Computed values

compound; space group; theory; remark; result
Al2Co3Mo3; R32; PET-OMat-S (machine-learned potential); without LO-TO splitting; highest phonon wavenumber at q = 0 (without LO–TO splitting) 318 cm⁻¹
BaGePtZn2; I4mm; BLYP; -; formation enthalpy -0.61 eV per atom
Cu4MgMnS8Si2; Pm; PBEsol+DMFT; -; "maximum PM-phase persistent d-shell moment 4.790 μ_B; maximum equal-time d-shell moment 4.813 μ_B"
BaNbP2O8; C2/m; r²SCAN+rVV10; doubtful: a missing or small moment may come from starting with too little spin, or none; density of states within about 0.4 eV of the Fermi energy 0.432 states/eV per atom